DFT results

GeSi3TiZr [C222_1, No. 20], neutral vacant Si site (14-fold site), 36-site supercell, all Δμ = 0 relative to the elemental phases / HSE06 (remark: doubtful: it includes the strain energy of another functional's geometry) / energy of formation 2.4 eV
PSe4Y [P-1, No. 2], sheet, 2 ML / HISS / valence band maximum below the vacuum level 6.8 eV
Ge5Sn2 [P1, No. 1], neutral vacant Sn site (site 2 of 4), Sn-rich case, periodic cell with 28 atoms / r2SCAN / energy of formation 2.6 eV
Hg4S5Zn [I-4m2, No. 119] / HSE12 / calculated lowest direct band-gap energy E_dir 1.121 eV
Hf2MoSi2Ta [Pmn2_1, No. 31], (100) surface, 3.5 Å thick film / r2SCAN / WF 3.8 eV
LiNaTe2Zn [P3m1, No. 156] / HSE06 / calculated VBM–CBM gap 1.8 eV
SnHf2MoS8 [C2/m], neutral S vacancy (next to 2 Hf and 1 Sn), 24-atom cell / HSE06 (remark: doubtful: a missing or small moment may come from starting with too little spin, or none) / electronic density of states near the Fermi level (within about 0.4 eV) 0.267 states/eV per atom
GaLaRh [P4/nmm, No. 129] / HSE06 (remark: doubtful: it includes the strain energy of another functional's geometry) / ΔEf -0.9 eV atom⁻¹
Se6TiV2 [C2/m, No. 12] / rVV10 / ΔEf -0.8 eV atom⁻¹
FePd7 [I4/mmm, No. 139], neutral vacant Pd site (next to 2 Fe and 10 Pd), Fe-rich case, periodic cell with 32 atoms / BEEF-vdW (remark: doubtful: it includes the strain energy of another functional's geometry) / energy of formation 0.8 eV
CSi2 [I4_1/amd, No. 141] / r2SCAN / electronic density of states near the Fermi level (within about 0.4 eV) 0.140 states/eV per atom
Pd7Ni5, (100) film, about 11 Å thick, with Au for the outermost Ni / BEEF-vdW / magnetization M 0.4 Bohr magnetons per atom
GaPd3Sr [P4/nmm, No. 129] / MACE-MPA-0 (machine-learned potential) / bulk modulus 78 GPa
InAl5PAs5 [P3m1], Cd substituting for In, 1 in 4 / r2SCAN / lattice parameter along the a axis 4.013 angstrom / lattice constant c 20.02 angstrom / average distance from the dopant site to its 4 nearest neighbors 2.571 angstrom / per-atom volume change ΔV/V0 -0.306 %
stannite-type Cu2GeSe4Zn, Sb incorporated on the Zn sublattice, 1 out of 4 / PET-OMat-S+D3(BJ) (machine-learned potential) / substitution energy 2.3 eV
TaNbMoP3 [Cm], neutral Mo vacancy, 36-atom cell / PBEsol / electronic density of states near the Fermi level (within about 0.4 eV) 0.359 states/eV per atom